Ru (P63/mmc), cleavage through a sheet of Zn on Ru sites in the (0001) plane, 3.95 Zn per nm² or 1 per 4 primitive cells of the plane, neutral cell, cut between atomic planes 2.13 Å apart by RPBE on rescaled r2SCAN geometries (remark: the same calculation in r2SCAN missed its lab check; may be of another magnetic state) → change in relaxed cleavage energy per zinc atom (energy of segregation from the crystal to the cleaved surface, negative means embrittlement) -1.26 eV, relative change in relaxed work of separation with respect to the pure crystal -16.1 %